α-quartz SiO2(10-10) with 7.6 vicinal silanols per nm², after replacing 5.3 OH per nm² by Cl, reaction OH(surface) + 1/2 Cl2(g) → Cl(surface) + 1/2 O2(g) + 1/2 H2(g), surface unit cell of 1.31 nm²; HSE06//r²SCAN+rVV10 (remark: not checked against measurements); mean reaction energy (from zero up to this coverage): 2.13 eV
GaN(10$\bar{1}$0) from a bare start, with 1.0 N per nm² substituted, each by 3 Br, reaction N(surface) + 3/2 Br2(g) → 3 Br(surface) + 1/2 N2(g), surface unit cell of 0.99 nm²; r²SCAN+rVV10 (remark: not checked against measurements); mean reaction energy (from zero up to this coverage): -5.34 eV
O-covered Rh(111) at a coverage of 1.3 O atoms/nm², starting from the clean surface, reaction H2O(g) → O(surface) + H2(g), surface unit cell of 0.75 nm²; r²SCAN+rVV10 (remark: this method missed its lab check; its electronic state is in doubt; r2SCAN+rVV10's magnetism here may be an artefact); mean reaction energy (from zero up to this coverage): 0.21 eV
O adsorbed at 18.8 per nm² on Ge(100)-(2×1) with one H terminating each dimer atom, reaction H2O(g) → O(surface) + H2(g), surface unit cell of 1.28 nm²; RPA@PBEsol//r²SCAN+rVV10 (remark: r2SCAN+rVV10 missed its lab check on metals; a rebuilt layer, which a real surface needn't reach); mean reaction energy (from zero up to this coverage): -0.20 eV
H-covered Au(100) at a coverage of 5.9 H atoms/nm², starting from the clean surface, reaction 1/2 H2(g) → H(surface), surface unit cell of 1.34 nm²; r²SCAN+rVV10 (remark: this method missed its lab check); mean reaction energy (from zero up to this coverage): -0.01 eV; mean reaction energy (from 3.0 per nm² up to this coverage): 0.00 eV
4H polytype SiC(11$\bar{2}$0), adsorbed F coverage 3.7 nm⁻² on the initially clean surface, reaction F(g) → F(surface), surface unit cell of 1.07 nm²; r²SCAN+rVV10 (remark: this method missed its lab check on metals); mean reaction energy (from zero up to this coverage): -5.63 eV
clean (2×2) adatom-reconstructed Si(111) surface, with rest atoms, after uptake of 10.4 F atoms/nm², reaction HF(g) → F(surface) + 1/2 H2(g), surface unit cell of 1.53 nm²; rev-vdW-DF2//r²SCAN+rVV10 (remark: r2SCAN+rVV10 missed its lab check on metals; a rebuilt layer, which a real surface needn't reach); mean reaction energy (from zero up to this coverage): -1.73 eV